First-principles data

Crystal & Symmetry & Case & Functional & Seebeck coefficient at 900 K and a carrier concentration of 1e+18 cm⁻³ [μV K⁻¹] & Seebeck coefficient at 900 K and a carrier concentration of 1e+19 cm⁻³ [μV K⁻¹] & Seebeck coefficient at 900 K and a carrier concentration of 1e+20 cm⁻³ [μV K⁻¹] & Seebeck coefficient at 900 K and a carrier concentration of 1e+21 cm⁻³ [μV K⁻¹] \\
\hline
Sr$_{5}$BaS$_{6}$ & #12 & hole carriers & HSE06 with spin–orbit coupling & 731 & 533 & 338 & 162 \\